First-principles data

When a Cl atom (bonded to Zr, and to 2 Hf of the surface) of intact adsorbed ZrCl4 on F-terminated amorphous HfO2 (6.7 F nm⁻²) (coverage 0.84 per nm²) is calculated with r²SCAN on r²SCAN+rVV10 geometries (remark: one small patch, and a learned potential made the glass; the surface is metastable, as it has a lower form; a bond of the surface opens), the Bader charge of Cl (ground state) is -0.66 e, the Bader charge of Cl (with the core hole, counting its charge) is 0.03 e and the adsorbate's gain of Bader electrons with the core hole (which overstates the charge transfer) is 0.18.
When an additional Cl atom in a-Ru72B28 (in one cell, at the most stable site, with nearby atoms Ru 2.32, Ru 2.40, Ru 2.41, Ru 2.49, Ru 2.91, Ru 2.92, Ru 2.93 Å away) is calculated with r2SCAN (remark: a most stable site has a host atom moved to another place, and a lower one may have been missed; a learned potential made the glass), the Bader charge of Cl is -0.47 e, the rough partial volume of Cl is 18.3 Å³ and the largest displacement of a host atom (one of Ru) is 2.88 Å.
When a Cl atom (in Cl3Si; bonded to Si, and to Pd of the surface) of reacted Si2Cl6 (split into Cl3Si (on Pd), 2 × Cl (on Pd) and ClSi (on Pd)) on bare Pd(111) (coverage 0.95 per nm²) is calculated with r²SCAN on r²SCAN+rVV10 geometries (remark: other products may be lower), the Bader charge of Cl (ground state) is -0.64 e, the Bader charge of Cl (with the core hole, counting its charge) is -0.05 e and the adsorbate's gain of Bader electrons with the core hole (which overstates the charge transfer) is 0.68.
We ran r²SCAN on r²SCAN+rVV10 geometries on a Cl atom (no bond to the surface; accepting 3 H bonds from O) of reacted SiMe3Cl (split into C3H9Si (on O) and Cl (with no bond to the surface)) on a-Ta2O5 (4.7 OH/nm²) (coverage 0.79 per nm²) (remark: one small patch, and a learned potential made the glass; the surface is metastable, as it has a lower form; other products may be lower) and found that its Bader charge of Cl (ground state) is -0.73 e, its Bader charge of Cl (with the core hole, counting its charge) is 0.05 e and its adsorbate's gain of Bader electrons with the core hole (which overstates the charge transfer) is 0.21.
When a Cl atom (in Cl3Si; bonded to Si; Cl-Si 2.09 Å; one of 2 alike) of the adsorbed product of the step N-H* + SiCl4 → N-SiCl3* + HCl on AlN(10-10) with one NH2 on each surface Al atom and one H on each surface N atom (coverage 1.08 per nm²) is calculated with r²SCAN on r²SCAN+rVV10 geometries (remark: the product may have lower forms), the Bader charge of Cl (ground state) is -0.76 e, the Bader charge of Cl (with the core hole, counting its charge) is 0.02 e, the adsorbate's gain of Bader electrons with the core hole (which overstates the charge transfer) is 0.17 and the range of the initial-state Cl 2p3/2 shifts over the like atoms (highest less lowest) is 0.34 eV.
When a Cl atom (bonded to 3 Mo of the surface) of reacted WOCl4 (split into Cl3OW (on Mo) and Cl (on Mo)) on clean Mo(110) (coverage 0.89 per nm²) is calculated with r²SCAN on r²SCAN+rVV10 geometries (remark: other products may be lower), the Bader charge of Cl (ground state) is -0.63 e, the Bader charge of Cl (with the core hole, counting its charge) is -0.11 e and the adsorbate's gain of Bader electrons with the core hole (which overstates the charge transfer) is 0.55.
We ran r²SCAN on r²SCAN+rVV10 geometries on a Cl atom (bonded to Si) of intact adsorbed SiH2Cl2 on clean W(110) (coverage 0.88 per nm²) (remark: at best metastable, as a reacted form is lower) and found that its Bader charge of Cl (ground state) is -0.75 e, its Bader charge of Cl (with the core hole, counting its charge) is -0.05 e and its adsorbate's gain of Bader electrons with the core hole (which overstates the charge transfer) is 0.61.
When a Cl atom (bonded to Al) of intact adsorbed AlMeCl2 on Ir(111), with a quarter layer of O in fcc hollows (2×2) (coverage 0.98 per nm²) is calculated with r²SCAN on r²SCAN+rVV10 geometries (remark: at best metastable, as a reacted form is lower), the Bader charge of Cl (ground state) is -0.80 e, the Bader charge of Cl (with the core hole, counting its charge) is -0.01 e and the adsorbate's gain of Bader electrons with the core hole (which overstates the charge transfer) is 0.26.
We ran r²SCAN on r²SCAN+rVV10 geometries on a Cl atom (bonded to Nb; one of 2 alike) of intact adsorbed NbCl5 on Ru(0001)-p(2×2)-O (θ = 1/4, hcp sites) (coverage 0.99 per nm²) and found that its Bader charge of Cl (ground state) is -0.51 e, its Bader charge of Cl (with the core hole, counting its charge) is 0.02 e, its adsorbate's gain of Bader electrons with the core hole (which overstates the charge transfer) is 0.88 and its range of the initial-state Cl 2p3/2 shifts over the like atoms (highest less lowest) is 0.09 eV.